| Compound | Space group | Method | Average imaginary part of the interband relative permittivity (800–2500 nm) |
|---|---|---|---|
| AlLa2Pt3Si4 | No. 115 | r2SCAN | 24 |
| RhSiTi | No. 62 | r2SCAN | 30 |
| Au4Cu3Ga | No. 51 | r2SCAN | 31 |
| CaIn6Rh4 | No. 121 | r2SCAN | 41 |
| AuGeY2 | No. 38 | r2SCAN | 20 |
| Ag7Pd2Sr3 | No. 166 | r2SCAN | 34 |
| CuPSiTi | No. 129 | r2SCAN | 31 |
| La2YTe4 | I-42d | r2SCAN+rVV10 | 5.3 |
| Al3Ge2RhZr3 | No. 189 | r2SCAN | 30 |
| BaNiSi2 | No. 59 | r2SCAN | 13 |
| AlCu5Pt6 | No. 65 | r2SCAN | 32 |
| As2CoNiPd2 | No. 72 | r2SCAN | 29 |
| C3Zr4 | No. 12 | r2SCAN | 22 |
| Cu3Sb4Sr2Zn | No. 115 | r2SCAN | 8.8 |
| AuSc6Zn5 | No. 65 | r2SCAN | 20 |
| Ge6Y5 | No. 65 | r2SCAN | 29 |
| Co4Rh3 | No. 139 | r2SCAN | 53 |
| CoGe4PdY2 | No. 38 | r2SCAN | 28 |
| Ta5Ge3 | I4/mcm | r2SCAN | 38 |
| AlHfIr2 | No. 123 | r2SCAN | 9.0 |
| AuCuRhY | No. 47 | r2SCAN | 28 |
| Sr2AgGa4Al3 | P-4m2 | r2SCAN | 25 |
| Al4IrLaSi2 | No. 123 | r2SCAN | 28 |
| InZnZr6 | No. 123 | r2SCAN | 51 |